According to r2SCAN+rVV10, the reaction O-H* + O-Pd(acac)* → (O)2Pd* + Hacac (later ligand exchange; following O-H* + Pd(acac)2 → O-Pd(acac)* + Hacac; the grafted Pd is bonded to one O and one OH of the surface) on OH-covered a-SiO<sub>2</sub> with 4.1 OH sites per nm² (simulation box cross-sectional area: 1.45 nm2) (remark: one patch of a glass that a learned potential made) has a H-O distance at the transition state (a bond that the reaction forms) of 1.09 Å, a Pd-O distance at the transition state (a bond that the reaction forms) of 2.04 Å, a O-H distance at the transition state (a bond that the reaction breaks) of 1.44 Å, a Pd-O distance at the transition state (a bond that the reaction breaks, shorter of two) of 1.99 Å, a Pd-O distance at the transition state (a bond that the reaction breaks, longer of two) of 2.00 Å and a lower bound on the transition state's imaginary frequency of 696 cm-1.
At the r2SCAN+rVV10 level, the reaction O-H* + Ti(OiPr)4 → O-Ti(OiPr)3* + iPrOH (first ligand exchange) on hydroxylated monoclinic ZrO<sub>2</sub> (-111) with a bridging OH density of 4.5 nm⁻² (simulation box cross-sectional area: 1.33 nm2) shows a H-O distance at the transition state (a bond that the reaction forms) of 1.13 Å, a Ti-O distance at the transition state (a bond that the reaction forms) of 2.01 Å, a O-H distance at the transition state (a bond that the reaction breaks) of 1.29 Å, a Ti-O distance at the transition state (a bond that the reaction breaks) of 2.08 Å and a lower bound on the transition state's imaginary frequency of 722 cm-1.
At the r2SCAN+rVV10 level, the reaction OH* + tBuOH → OtBu* + H2O (surface group's replacement) on hydroxylated anatase TiO2(001), with 4.7 terminal OH per nm² (1.28 nm² cell) shows a H-O distance at the transition state (a bond that the reaction forms) of 1.25 Å, a Ti-O distance at the transition state (a bond that the reaction forms) of 1.93 Å, a O-H distance at the transition state (a bond that the reaction breaks) of 1.16 Å, a Ti-O distance at the transition state (a bond that the reaction breaks) of 2.48 Å and a lower bound on the transition state's imaginary frequency of 686 cm-1.
At the r2SCAN+rVV10 level, the reaction N-H* + Nb(OEt)5 → N-Nb(OEt)4* + EtOH (first ligand exchange) on β-Si<sub>3</sub>N<sub>4</sub>(0001) surface with 6.0 NH<sub>2</sub>/nm² and 6.0 NH/nm² (simulation box cross-sectional area: 1.50 nm2) shows a H-O distance at the transition state (a bond that the reaction forms) of 1.17 Å, a Nb-N distance at the transition state (a bond that the reaction forms) of 2.18 Å, a N-H distance at the transition state (a bond that the reaction breaks) of 1.34 Å, a Nb-O distance at the transition state (a bond that the reaction breaks) of 2.27 Å and a lower bound on the transition state's imaginary frequency of 854 cm-1.